{"compound": "tetragonal Ag2CuPS4", "space_group": "No. 82", "system": "Ge dopant on a P site, on 1 of 4 sublattice sites", "method": "r²SCAN", "substitution energy E_sub [eV]": 0.13}
{"compound": "HfCoAl2", "space_group": "P4/mmm", "system": "Ta substituting for Hf, 1 in 8", "method": "r²SCAN", "DOS near EF (about ±0.4 eV) [states/eV per atom]": 0.472, "spin polarization around the Fermi energy [%]": -12.64, "max. atomic spin moment ms [μB]": 0.871}
{"compound": "orthorhombic CoSeBr", "space_group": "No. 59", "system": "isolated sheet, 1-layer", "method": "rVV10", "net spin moment [μB/atom]": 0.03}
{"compound": "monoclinic La3Ni4In2", "space_group": "No. 12", "method": "SOGGA", "remark": "doubtful: it includes the strain energy of another functional's geometry", "formation energy from the elements [eV/atom]": -0.37}